{"formula": "TiTaGe2Si2", "sg": "F222", "xc": "DFT (PBE)", "DOS within ~0.2 eV of EF [states/eV per atom]": 0.288}
{"formula": "Ni2GeSi", "sg": "Pmm2", "case": "+2% biaxial strain in the (001) plane, other dimensions held", "xc": "WC", "DOS within ~0.2 eV of EF [states/eV per atom]": 0.320, "average band velocity magnitude at EF [10⁵ m/s]": 5.681}
{"formula": "rhombohedral TiNb4C2N3", "sg": "R-3m, No. 166", "xc": "DFT (r2SCAN)", "DOS within ~0.2 eV of EF [states/eV per atom]": 0.382}
{"formula": "tetragonal CuGaO2", "sg": "I4mm, No. 107", "case": "at 12 GPa", "xc": "r2SCAN+D3(BJ)-ATM", "remark": "doubtful: the average over energy may be far from the value at the Fermi level itself, and can even change the other way", "DOS within ~0.2 eV of EF [states/eV per atom]": 0.262}